crystal; system; theory; remark; result
a-InGaZnO4 at a low density of 4.75 g/cm³; "In atom (neighbours O at 1.98, 2.03, 2.09 and 2.12 Å; nearest metal In at 3.22 Å; 5.45 Å from the defect) at an O vacancy (charge +1; the missing O was bonded to 2 In and 1 Zn; nearest metals In at 2.1 Å, Zn at 2.4 Å, Zn at 2.8 Å, Zn at 3.7 Å and Ga at 4.0 Å)"; DFT (r2SCAN); "a learned potential made the glass; this form is never the stable one in HSE06"; "net s spin on the atom (in its PAW sphere) 0.001 electrons; net p spin on the atom (in its PAW sphere) 0.001 electrons; net d spin on the atom (in its PAW sphere) 0.001 electrons"
a-In-Ga-O (cation ratio In:Ga = 1:5); "O atom (neighbours Ga at 1.86 Å (which has 5 O), Ga at 1.91 Å (4 O), Ga at 1.97 Å (6 O); 2.93 Å from the defect) at an O vacancy with one H 3.3 Å away (charge 0; as H on metal; the missing O was bonded to 3 Ga; the metals nearest to the vacant site are Ga at 1.4 Å, Ga at 1.8 Å, Ga at 2.2 Å, Ga at 3.2 Å and Ga at 3.6 Å)"; LAK on r2SCAN geometries; "a learned potential made the glass; this form is never the stable one in HSE06"; "net s spin on the atom (in its PAW sphere) 0.005 electrons; net p spin on the atom (in its PAW sphere) 0.066 electrons"
amorphous 1:1:4 indium-gallium-zinc oxide; "H atom (neighbours Zn at 1.64 Å (which has 3 O), Zn at 1.73 Å (4 O); nearest O at 2.68 and 2.73 Å) at an O vacancy with one H 2.2 Å away (charge 0; as H on metal; the missing O was bonded to 4 Zn; the metals nearest to the vacant site are Zn at 1.5 Å, Zn at 2.3 Å, Zn at 2.9 Å, Zn at 3.1 Å and Zn at 3.2 Å)"; HSE06 on r2SCAN geometries; "a learned potential made the glass; it may ionize in a larger cell; this form is never the stable one in HSE06"; net s spin on the atom (in its PAW sphere) 0.004 electrons
amorphous In-Ga-Zn oxide (In:Ga:Zn = 1:2:1); "H atom (neighbours Ga at 1.59 Å (which has 3 O), Zn at 1.78 Å (3 O); nearest O at 2.15 and 2.53 Å) at an O vacancy with one H 3.4 Å away (charge 0; as H on metal; the missing O was bonded to 1 In, 2 Ga and 1 Zn; the metals nearest to the vacant site are In at 1.8 Å, Zn at 2.0 Å, Ga at 2.5 Å, Ga at 3.2 Å and Ga at 3.3 Å)"; DFT (r2SCAN); "a learned potential made the glass; this form is never the stable one in HSE06"; net s spin on the atom (in its PAW sphere) -0.001 electrons
Ga2O3 with an amorphous structure; "Ga atom (neighbours O at 1.86, 1.88, 1.88 and 1.90 Å; nearest metal Ga at 2.89 Å; 4.12 Å from the defect) at an O vacancy with one H 2.1 Å away (charge 0; as H on metal; the missing O was bonded to 2 Ga; the metals nearest to the vacant site are Ga at 1.2 Å, Ga at 2.2 Å, Ga at 3.2 Å, Ga at 3.5 Å and Ga at 3.5 Å)"; LAK on r2SCAN geometries; "a learned potential made the glass; this form is never the stable one in HSE06"; "net s spin on the atom (in its PAW sphere) 0.005 electrons; net p spin on the atom (in its PAW sphere) 0.004 electrons; net d spin on the atom (in its PAW sphere) 0.000 electrons"
amorphous Ga-Zn oxide (Ga:Zn = 5:1); "Ga atom (neighbours O at 1.81, 1.82, 1.84 and 1.92 Å; nearest metal Ga at 2.95 Å; 2.69 Å from the defect) at an O vacancy with two H 3.8 and 4.0 Å away (charge +1; as unbonded H and H on metal; the missing O was bonded to 3 Ga; the metals nearest to the vacant site are Ga at 1.7 Å, Ga at 2.1 Å, Ga at 2.5 Å, Ga at 3.0 Å and Ga at 3.4 Å)"; LAK on r2SCAN geometries; "a learned potential made the glass; this form is never the stable one in HSE06"; "net s spin on the atom (in its PAW sphere) -0.002 electrons; net p spin on the atom (in its PAW sphere) -0.004 electrons; net d spin on the atom (in its PAW sphere) -0.001 electrons"
a-In-Zn-O (cation ratio In:Zn = 1:5); "In atom (neighbours O at 2.15, 2.16, 2.21, 2.22, 2.26 and 2.31 Å; nearest metal Zn at 2.98 Å; 5.68 Å from the defect) at an O vacancy holding one H (charge 0; as H on metal; the missing O was bonded to 1 In and 3 Zn; nearest metals Zn at 1.9 Å, Zn at 2.2 Å, Zn at 2.2 Å, In at 2.7 Å and Zn at 3.1 Å)"; LAK on r2SCAN geometries; "a learned potential made the glass; it may ionize in a larger cell; this form is never the stable one in HSE06"; "net s spin on the atom (in its PAW sphere) 0.002 electrons; net p spin on the atom (in its PAW sphere) 0.000 electrons; net d spin on the atom (in its PAW sphere) 0.000 electrons"
a-Ga-Zn-O (cation ratio Ga:Zn = 1:2); "Ga atom (neighbours O at 1.83, 1.83 and 1.84 Å; nearest metal Zn at 2.91 Å; 1.91 Å from the defect) at an O vacancy (charge +1; the missing O was bonded to 3 Ga and 1 Zn; nearest metals Ga at 1.7 Å, Ga at 1.9 Å, Ga at 2.3 Å, Zn at 2.4 Å and Ga at 3.1 Å)"; DFT (r2SCAN); "a learned potential made the glass; this form is never the stable one in HSE06"; "net s spin on the atom (in its PAW sphere) 0.022 electrons; net p spin on the atom (in its PAW sphere) 0.052 electrons; net d spin on the atom (in its PAW sphere) 0.014 electrons"
amorphous 4:1:1 indium-gallium-zinc oxide; "H atom (neighbours Zn at 1.75 Å (which has 4 O), Ga at 1.80 Å (4 O), In at 2.40 Å (4 O); nearest O at 2.52 and 2.55 Å) at an O vacancy with one H 3.5 Å away (charge 0; as H on metal; the missing O was bonded to 2 In, 1 Ga and 1 Zn; the metals nearest to the vacant site are Zn at 1.9 Å, In at 1.9 Å, Zn at 2.7 Å, In at 2.7 Å and In at 3.5 Å)"; LAK on r2SCAN geometries; "a learned potential made the glass; it may ionize in a larger cell; this form is never the stable one in HSE06"; net s spin on the atom (in its PAW sphere) 0.008 electrons
amorphous 2:1:1 indium-gallium-zinc oxide; "In atom (neighbours O at 2.09, 2.10, 2.10, 2.14 and 2.17 Å; nearest metal Zn at 3.02 Å; 4.47 Å from the defect) at an O vacancy holding one H (charge 0; as H on metal; the missing O was bonded to 1 In, 1 Ga and 1 Zn; nearest metals Ga at 1.7 Å, Zn at 1.9 Å, In at 2.5 Å, In at 3.7 Å and In at 3.9 Å)"; HSE06 on r2SCAN geometries; "a learned potential made the glass; it may ionize in a larger cell; this form is never the stable one in HSE06"; "net s spin on the atom (in its PAW sphere) 0.002 electrons; net p spin on the atom (in its PAW sphere) 0.001 electrons; net d spin on the atom (in its PAW sphere) 0.001 electrons"
a-Ga-Zn-O (cation ratio Ga:Zn = 1:5); "Ga atom (neighbours O at 1.86, 1.87 and 1.88 Å; nearest metal Zn at 2.68 Å; 1.86 Å from the defect) with the most spin in its sphere at an O vacancy holding one H (charge 0; as H on metal; the missing O was bonded to 1 Ga and 3 Zn; nearest metals Zn at 1.6 Å, Ga at 1.9 Å, Zn at 2.3 Å, Zn at 2.3 Å and Ga at 3.2 Å)"; DFT (r2SCAN); "a learned potential made the glass; it may ionize in a larger cell; this form is never the stable one in HSE06"; "net s spin on the atom (in its PAW sphere) 0.131 electrons; net p spin on the atom (in its PAW sphere) 0.102 electrons; net d spin on the atom (in its PAW sphere) 0.001 electrons"
amorphous 2:3:1 indium-gallium-zinc oxide; "O atom (neighbours Ga at 1.86 Å (which has 4 O), In at 2.10 Å (4 O), In at 2.27 Å (6 O); 3.09 Å from the defect) at an O vacancy with one H 3.0 Å away (charge 0; as H on metal; the missing O was bonded to 2 In, 1 Ga and 1 Zn; the metals nearest to the vacant site are In at 1.9 Å, In at 2.0 Å, In at 2.6 Å, In at 2.9 Å and In at 3.4 Å)"; LAK on r2SCAN geometries; "a learned potential made the glass; the structure isn't a minimum in HSE06; this form is never the stable one in HSE06"; "net s spin on the atom (in its PAW sphere) 0.008 electrons; net p spin on the atom (in its PAW sphere) 0.091 electrons"
a-In-Zn-O (cation ratio In:Zn = 1:2); "In atom (neighbours O at 2.05, 2.11, 2.13, 2.22 and 2.24 Å; nearest metal Zn at 3.06 Å; 4.64 Å from the defect) at an O vacancy with one H 2.7 Å away (charge 0; as H on metal; the missing O was bonded to 1 In and 3 Zn; the metals nearest to the vacant site are Zn at 1.8 Å, Zn at 1.9 Å, Zn at 1.9 Å, In at 2.6 Å and In at 2.9 Å)"; HSE06 on r2SCAN geometries; "a learned potential made the glass; it may ionize in a larger cell; this form is never the stable one in HSE06"; "net s spin on the atom (in its PAW sphere) 0.004 electrons; net p spin on the atom (in its PAW sphere) 0.000 electrons; net d spin on the atom (in its PAW sphere) 0.000 electrons"
amorphous 3:1:1 indium-gallium-zinc oxide; "H atom (neighbours Zn at 1.75 Å (which has 3 O), In at 1.85 Å (3 O); nearest O at 2.27 and 2.63 Å) at an O vacancy with one H 2.2 Å away (charge 0; as H on metal; the missing O was bonded to 2 In and 1 Ga; the metals nearest to the vacant site are In at 1.7 Å, Ga at 1.9 Å, In at 2.9 Å, Zn at 3.2 Å and In at 3.4 Å)"; LAK on r2SCAN geometries; "a learned potential made the glass; it may ionize in a larger cell; this form is never the stable one in HSE06"; net s spin on the atom (in its PAW sphere) 0.061 electrons
amorphous In-Ga-Zn oxide (In:Ga:Zn = 1:3:2); "O atom (neighbours Ga at 1.81 Å (which has 4 O), Ga at 1.82 Å (3 O); 3.04 Å from the defect) at an O vacancy with one H 3.6 Å away (charge 0; as H on metal; the missing O was bonded to 1 Ga and 3 Zn; the metals nearest to the vacant site are Zn at 1.4 Å, Ga at 1.8 Å, Ga at 3.2 Å, Zn at 3.4 Å and Ga at 3.6 Å)"; HSE06 on r2SCAN geometries; "a learned potential made the glass; this form is never the stable one in HSE06"; "net s spin on the atom (in its PAW sphere) 0.002 electrons; net p spin on the atom (in its PAW sphere) 0.048 electrons"
amorphous In-Ga-Zn oxide (In:Ga:Zn = 1:1:2); "O atom (neighbours Ga at 1.88 Å (which has 4 O), Ga at 1.91 Å (3 O), Zn at 2.01 Å (4 O); 5.33 Å from the defect) at an O vacancy holding one H (charge 0; as H on metal; the missing O was bonded to 2 Ga and 1 Zn; nearest metals Ga at 1.5 Å, Zn at 2.0 Å, In at 3.0 Å, Zn at 3.2 Å and Zn at 3.3 Å)"; DFT (r2SCAN); "a learned potential made the glass; this form is never the stable one in HSE06"; "net s spin on the atom (in its PAW sphere) 0.011 electrons; net p spin on the atom (in its PAW sphere) 0.047 electrons"
a-In-Zn-O (cation ratio In:Zn = 1:1); "H atom (neighbours Zn at 1.64 Å (which has 3 O), In at 1.91 Å (4 O); nearest O at 2.90 and 2.96 Å) at an O vacancy holding one H (charge 0; as H on metal; the missing O was bonded to 1 In and 2 Zn; nearest metals Zn at 1.6 Å, In at 2.1 Å, Zn at 2.3 Å, In at 2.9 Å and Zn at 3.4 Å)"; DFT (r2SCAN); "a learned potential made the glass; this form is never the stable one in HSE06"; net s spin on the atom (in its PAW sphere) 0.011 electrons
amorphous In-Zn oxide (In:Zn = 2:1); "In atom (neighbours O at 2.08, 2.14, 2.14, 2.19, 2.26 and 2.33 Å; nearest metal Zn at 3.04 Å; 3.87 Å from the defect) at an O vacancy with one H 3.1 Å away (charge 0; as H on metal; the missing O was bonded to 3 In and 1 Zn; the metals nearest to the vacant site are In at 1.8 Å, In at 2.2 Å, In at 2.2 Å, In at 3.4 Å and In at 3.5 Å)"; LAK on r2SCAN geometries; "a learned potential made the glass; the structure isn't a minimum in HSE06; this form is never the stable one in HSE06"; "net s spin on the atom (in its PAW sphere) -0.001 electrons; net p spin on the atom (in its PAW sphere) -0.001 electrons; net d spin on the atom (in its PAW sphere) 0.000 electrons"
amorphous 1:4:1 indium-gallium-zinc oxide; "H atom (nearest O at 0.966 and 2.48 Å; its O has Ga at 1.94 Å (which has 6 O), In at 2.28 Å (6 O)) at an O vacancy with one H 3.0 Å away (charge 0; as a hydroxyl; the missing O was bonded to 1 In and 2 Ga; the metals nearest to the vacant site are Ga at 1.4 Å, In at 1.7 Å, Ga at 1.7 Å, Ga at 3.3 Å and Ga at 3.4 Å)"; DFT (r2SCAN); "a learned potential made the glass; it may ionize in a larger cell"; net s spin on the atom (in its PAW sphere) 0.000 electrons
a-Ga-Zn-O (cation ratio Ga:Zn = 1:1); "Zn atom (neighbours O at 1.95, 1.95 and 2.04 Å; H at 1.58 Å; nearest metal Ga at 2.71 Å; 1.58 Å from the defect) at an O vacancy holding one H (charge 0; as H on metal; the missing O was bonded to 1 Ga and 3 Zn; nearest metals Zn at 1.8 Å, Ga at 1.9 Å, Zn at 1.9 Å, Zn at 2.0 Å and Zn at 3.7 Å)"; DFT (r2SCAN); "a learned potential made the glass; it may ionize in a larger cell; this form is never the stable one in HSE06"; "net s spin on the atom (in its PAW sphere) 0.011 electrons; net p spin on the atom (in its PAW sphere) 0.012 electrons; net d spin on the atom (in its PAW sphere) 0.005 electrons"
a-In-Ga-O (cation ratio In:Ga = 1:2); "In atom (neighbours O at 2.10, 2.12, 2.15 and 2.34 Å; H at 1.83 Å; nearest metal Ga at 3.02 Å; 1.83 Å from the defect) at an O vacancy with one H 2.4 Å away (charge 0; as H on metal; the missing O was bonded to 2 In and 1 Ga; the metals nearest to the vacant site are Ga at 1.7 Å, In at 2.0 Å, In at 2.6 Å, In at 3.1 Å and Ga at 3.5 Å)"; DFT (r2SCAN); "a learned potential made the glass; this form is never the stable one in HSE06"; "net s spin on the atom (in its PAW sphere) 0.002 electrons; net p spin on the atom (in its PAW sphere) 0.004 electrons; net d spin on the atom (in its PAW sphere) 0.004 electrons"
amorphous 1:3:6 indium-gallium-zinc oxide; "In atom (neighbours O at 2.13, 2.14, 2.19 and 2.22 Å; nearest metal Zn at 3.23 Å; 2.28 Å from the defect) with the most spin in its sphere at an O vacancy holding one H (charge 0; as H on metal; the missing O was bonded to 3 In and 1 Zn; nearest metals Zn at 2.3 Å, In at 2.3 Å, In at 2.3 Å, In at 2.6 Å and In at 3.0 Å)"; LAK on r2SCAN geometries; "a learned potential made the glass; it may ionize in a larger cell; this form is never the stable one in HSE06"; "net s spin on the atom (in its PAW sphere) 0.158 electrons; net p spin on the atom (in its PAW sphere) 0.035 electrons; net d spin on the atom (in its PAW sphere) -0.001 electrons"
amorphous 10:1:1 indium-gallium-zinc oxide; "In atom (neighbours O at 2.09, 2.09 and 2.18 Å; H at 2.00 Å; nearest metal In at 2.98 Å; 1.88 Å from the defect) with the most spin in its sphere at an O vacancy holding one H (charge 0; as H on metal; the missing O was bonded to 4 In; nearest metals In at 1.9 Å, In at 2.0 Å, In at 2.5 Å, In at 2.9 Å and In at 4.1 Å)"; DFT (r2SCAN); "a learned potential made the glass; it may ionize in a larger cell; this form is never the stable one in HSE06"; "net s spin on the atom (in its PAW sphere) 0.056 electrons; net p spin on the atom (in its PAW sphere) 0.057 electrons; net d spin on the atom (in its PAW sphere) 0.011 electrons"
amorphous In-Zn oxide (In:Zn = 5:1); "In atom (neighbours O at 2.02, 2.05, 2.10 and 2.13 Å; H at 2.25 Å; nearest metal Zn at 2.97 Å; 2.25 Å from the defect) at an O vacancy with one H 2.5 Å away (charge 0; as H on metal; the missing O was bonded to 3 In and 1 Zn; the metals nearest to the vacant site are In at 2.0 Å, In at 2.4 Å, In at 2.5 Å, In at 2.5 Å and Zn at 3.7 Å)"; LAK on r2SCAN geometries; "a learned potential made the glass; it may ionize in a larger cell; this form is never the stable one in HSE06"; "net s spin on the atom (in its PAW sphere) 0.001 electrons; net p spin on the atom (in its PAW sphere) 0.001 electrons; net d spin on the atom (in its PAW sphere) 0.003 electrons"